Simulation summary

amorphous InGaZnO4, In atom (neighbours O at 2.10, 2.12, 2.12, 2.17 and 2.18 Å; nearest metal Ga at 3.26 Å; 2.5 Å from the defect) at interstitial H (charge +1; as a hydroxyl; nearest metals Ga at 2.4 Å, Ga at 2.5 Å, In at 2.5 Å, In at 2.6 Å and Zn at 3.3 Å)
functional: LAK ΔSCF on r²SCAN geometries
remark: not checked against measurements; a learned potential made the glass; without the cell's charged background, about 0.2 eV higher per unit of positive charge
In 3d core-level shift (CLS) from the mean In binding energy in the pristine film: 0.15 eV